HSE06 predicts that the (112) surface of Ag2MgSnS4 [I-4] (ending in half a plane of S over 2 S and Ag2MgSn, from the bulk band edges) has an IP of 6.99 eV.